gas-phase abstraction from ZrCl₄ by GeH₃ to form ZrCl₃ and GeH₃Cl by r²SCAN-D4//ωB97X-D3(BJ) (remark: the same calculation in ωB97M-V missed its lab check on transition metals' reaction enthalpies) → molar reaction enthalpy Δ_rH at T = 298 K 80.5 kJ/mol
α-Al2O3 (R-3c), Au on Al's site, charge -1, spin 1/2, about C1 symmetry, nucleus: O with 3 Al at 1.80 to 1.94 Å and 1 Au at 2.05 Å, 2.05 Å from the atom with the most spin by PBEsol on HSE06 geometries (remark: the sign means little, as η is near 1) → eQV_zz/h at the ¹⁷O nucleus 2.74 MHz
amorphous oxide with a metal composition of In:Ga:Zn = 2:1:3, O atom (bonded to 2 In and 2 Zn; 2.84 Å from the defect) at interstitial H (charge +1; as a hydroxyl; nearest metals In at 2.5 Å, Zn at 2.6 Å, In at 2.6 Å, Zn at 2.7 Å and Zn at 2.8 Å) by r²SCAN (remark: such values missed their lab check; a learned potential made the glass) → C_Q(¹⁷O) -3.48 MHz, asymmetry parameter of the nuclear quadrupole interaction 0.28
[Bi(C₂H₅O₇P₂)(H₂O)₄] species in an aqueous medium, roughly pentagonal bipyramidal, singlet, ligand bound by 1 alcohol O and 2 phosphoryl O, protonated at phosphoryl O ×2; ligand, in any protonation state: 1-hydroxyethane-1,1-diphosphonate by ωB97M-V/SMD//B3LYP-D4 with no outer waters → intrinsic atomic orbital (IAO) charge of the Bi atom 1.76 e, intrinsic atomic orbital charge on the 1-hydroxyethane-1,1-diphosphonate ligand -2.11 e, ⟨q_IAO⟩ of the H₂O ligands 0.09 e, IAO partial charge of the most positively charged hydrogen atom 0.434 e
*RhH(PF₃)₄ → *Rh(PF₃)₄ + *H on Rh(111) predosed with oxygen to 7.6 atoms nm⁻², surface cell area 1.57 nm² by r²SCAN+rVV10//rev-vdW-DF2 (remark: the same calculation in rev-vdW-DF2 missed its lab check on clean surfaces' barriers; the layer has a lower arrangement that the search missed; the search may have missed a lower arrangement of the layer; the slab's lower magnetic state isn't used) → apparent activation barrier, referenced to the gas-phase reactant -0.14 eV
reaction 7 Al(CH3CH(CH2)CH3)3(g) + 2 Ni(acac)2(g) → Ni2Al3(s) + 4 Al(CH3CH(CH2)CH3)2(acac)(g) + 13 CH3C(CH2)CH3(g) + 13/2 H2(g), acac: acetylacetonate by ωB97M-V with measured sublimation enthalpies and rev-vdW-DF2's formation energy of the solid (remark: this method missed its lab check) → 298 K reaction enthalpy -3.99 eV
glassy SiO_x at x = 1.5 (Si₄₄O₆₆ structural model), one He atom, most stable site in a single supercell, center 3.01 Å from the nearest unperturbed host atom, shortest guest–host distance d(He–O) = 3.02 Å, static by r²SCAN+rVV10 (remark: the glass is a bond-switching model) → rigid-host harmonic ω_max of the guest 110 1/cm
monoclinic ZrO₂, (Al_Zr–N_O) defect complex, most stable geometry for each charge state by HSE06 (remark: not checked against measurements) → ε(+3/+2) − E_v 1.70 eV, pressure coefficient of the (+3/+2) transition level relative to the valence band maximum -20 meV/GPa, linear pressure coefficient of E_CBM − ε(+3/+2) 17 meV/GPa
indium gallium oxide (amorphous, 2 In per 1 Ga), In atom (bonded to 6 O; 3.89 Å from the defect) at an O vacancy holding one H (charge +1; as H on metal; the missing O was bonded to 4 In; nearest metals In at 2.2 Å, In at 2.2 Å, In at 2.4 Å, In at 2.6 Å and In at 3.6 Å) by r²SCAN (remark: such values missed their lab check, which had only other elements; a learned potential made the glass) → nuclear quadrupole interaction constant C_Q(¹¹⁵In) -116 MHz, asymmetry parameter of the nuclear quadrupole interaction 0.65
a-SiO₂/a-InGaZnO₄ stack, Ga atom (bonded to 3 O at 1.86 to 1.91 Å and 1 N at 1.87 Å; bonded to the added N; 2.6 Å into the amorphous InGaZnO4 from the interface) at an O vacancy with added N (charge -1; 1.3 Å into the amorphous InGaZnO4 from the interface) in a stack by r²SCAN ΔSCF on HSE06 geometries (remark: atoms' shifts narrowly missed their lab check; one small model of the interface) → Ga 2p BE shift vs. the same atom without the defect -0.61 eV
pristine hexagonal La₂O₃(0001), C atom (in C4F3; bonded to 2 C, and to La of the surface) of reacted hexafluorobutadiene (split into 3 × F (on La) and C4F3 (on La and O)), surface concentration Γ = 0.83 nm⁻² by r²SCAN ΔSCF on r²SCAN+rVV10 geometries (remark: not checked against measurements; other products may be lower; a little less sure, as it converged slowly) → ΔBE(C 1s) vs. gas-phase C₄F₆ C bonded to 2 C and F -5.00 eV, final-state (screening) part of the C 1s shift (relative to C bonded to 2 C and F in gaseous C4F6) -2.08 eV
clean rhenium (0001) surface, ordered monolayer of the phosphonic acid C12H27O3P (R-PO(OH)2 → RPO3H* + ½ H2, R = dodecyl), 5.08 molecules/nm², 1 per cell by r²SCAN+rVV10 on rev-vdW-DF2 geometries (remark: not checked against measurements) → per-molecule reaction energy ΔE_r (from the uncoated surface and gaseous reactant, ΔE_r < 0 favorable) -3.51 eV, work function Φ of the uncoated substrate 5.17 eV
Si₂N₂O (#36), Mn_Si, charge -1, spin 2, about C1 symmetry, nucleus: Si with 1 O at 1.63 Å and 3 N at 1.68 to 1.73 Å, 2.96 Å from the atom with the most spin by HSE06 (remark: the isotropic part lacks core polarization) → ²⁹Si isotropic hyperfine coupling constant -4.86 MHz, anisotropic HF interaction constant b for ²⁹Si (defined by A∥ = a + 2b) -0.65 MHz
bare Co(0001) surface, C atom (bonded to 3 H and C; one of 3 alike) of intact adsorbed GaEt3, surface concentration Γ = 1.19 nm⁻² by r²SCAN+rVV10 (remark: at best metastable, as a reacted form is lower) → d_min(C–H) 1.09 Å, longest C–H bond 1.10 Å, C–C bond length 1.53 Å, height above the topmost non-hydrogen atom of the adsorbate-free surface 3.3 Å
B1 MgO, (Ga_Mg–Ti_Mg) defect complex, most stable geometry for each charge state by HSE06 (remark: the pair may not be bound; the supercell may bias an open shell's anisotropy; not checked against measurements) → shift of the defect formation energy on -1.5% hydrostatic volume change, q = +2, Fermi level pinned at the valence band maximum 49 meV, shift of the defect formation energy on +1.5% hydrostatic volume change, q = +2, Fermi level pinned at the valence band maximum -45 meV, change in defect formation energy at -2% biaxial strain in the (001) plane, most favorable orientation, charge state +2, Fermi level at the VBM 169 meV, change in defect formation energy at +2% biaxial strain in the (001) plane, most favorable orientation, charge state +2, Fermi level at the VBM -75 meV, formation energy at -1% strain under [110] uniaxial stress relative to the unstrained crystal, charge state +2, energetically most favourable orientation, Fermi level at the valence band maximum 80 meV, formation energy at +1% strain under [110] uniaxial stress relative to the unstrained crystal, charge state +2, energetically most favourable orientation, Fermi level at the valence band maximum 55 meV
a-SiO₂ surface with an areal OH density of 4.1 × 10¹⁴ cm⁻², reaction O-H* + O-Nb(OEt)4* → (O)2Nb(OEt)3* + EtOH (later ligand exchange; following O-H* + Nb(OEt)5 → O-Nb(OEt)4* + EtOH; the grafted Nb is bonded to one O and one OH of the surface), 1.45 nm² supercell by r²SCAN+rVV10 (remark: one patch of a glass that a learned potential made) → ΔE_ZPE for the activation barrier -0.10 eV, ΔZPE (reactants → separated products) -0.04 eV
wurtzite AlN (#186), (Ga_Al–v_N) defect complex, charge -2, spin 1/2, about Cs symmetry, nucleus: N with 4 Al at 1.86 to 1.94 Å, 3.55 Å from the atom with the most spin, mean of 2 alike by DD-PBE0 on HSE06 geometries → ¹⁴N Fermi contact hyperfine constant 26.2 MHz, nitrogen-14 anisotropic hyperfine parameter (A∥ − a)/2 2.29 MHz, ¹⁴N NQCC -0.21 MHz, ∫(ρ↑ − ρ↓) dV over the atom's Voronoi cell 0.055 electrons
gaseous SiH3(NHtBu), name: (tert-butylamino)silane by G0W0@ωB97X-D3(BJ)//ωB97X-D3(BJ) → E_B of occupied level 7 (numbered from the HOMO, degenerate levels grouped) 13.6 eV, E_B of occupied level 8 (numbered from the HOMO, degenerate levels grouped) 14.1 eV, E_B of occupied level 9 (numbered from the HOMO, degenerate levels grouped) 14.5 eV, E_B of occupied level 10 (numbered from the HOMO, degenerate levels grouped) 15.5 eV, E_B of occupied level 11 (numbered from the HOMO, degenerate levels grouped) 16.2 eV, E_B of occupied level 12 (numbered from the HOMO, degenerate levels grouped) 17.8 eV
free-standing (011) slab of polar orthorhombic (Pca21) Hf₀.₅Zr₀.₅O₂ with 8 cation layers, polar axis along c, alternating Hf and Zr planes, 3 H₂O adsorbed on each surface and 1 H⁺ transferred from the positive to the negative surface per 37 Å² cell by one-shot HSE06 on r²SCAN+rVV10 orbitals and geometries (remark: this method missed its lab check; some molecules are loosely bound and turn easily; sensitive to the arrangement of H; the k-mesh can miss a band edge) → ionization energy (IE) from the bulk VBM at the face with negative polarization charge 7.45 eV
gaseous MoOF, name: fluorooxomolybdenum by binary-encounter-Bethe (BEB) theory on G0W0 levels//ωB97X-D3(BJ) (remark: not checked against measurements) → 10 eV total electron ionisation (EI) cross-section 0.133 Å², 12 eV total electron ionisation (EI) cross-section 0.469 Å², 15 eV total electron ionisation (EI) cross-section 1.18 Å², 20 eV total electron ionisation (EI) cross-section 2.80 Å², 30 eV total electron ionisation (EI) cross-section 4.98 Å², 50 eV total electron ionisation (EI) cross-section 6.90 Å²
V₂N (#162), Hf_V by r²SCAN → QTAIM atomic charge q(Hf) 1.33 e, Hf site moment, m(Hf) 0 μB, trace of the relaxation volume tensor 7.3 Å^3, shortest Hf-N interatomic distance 2.10 Å
polar orthorhombic (Pca21) HfO2 with Ca on 6.25% of the cation sites and compensating vacancies on 3.12% of the O sites, clamped to the polar phase's (001) plane at -2% biaxial strain, in its own lowest orientation, one quasi-random Hf30Ca2O62 cell by PBEsol (remark: not checked against measurements) → total energy relative to the ferroelectric orthorhombic (Pca2_1) film -24.0 meV per formula unit
gallium zinc oxide (amorphous, 1 Ga per 5 Zn), O atom (bonded to 5 Zn; 3.92 Å from the defect) at interstitial H (charge -1; as H on metal; nearest metals Zn at 1.8 Å, Zn at 1.8 Å, Zn at 2.6 Å, Zn at 2.8 Å and Zn at 2.8 Å) by HSE06 on r²SCAN geometries (remark: such values missed their lab check; a learned potential made the glass; usually not the lowest form at this charge) → C_Q(¹⁷O) 2.80 MHz
initially bare Si-Co-Si-trilayer-terminated CoSi₂(111) after adsorption of 8.2 S per nm², removal of one surface atom as Co(g), 1.10 nm² surface cell by RPBE//r²SCAN+rVV10 (remark: not checked against measurements; a rebuilt layer, which a real surface needn't reach; an upper bound) → ΔE_removal at the most favorable site found, with any ligands drawn from the surface 5.54 eV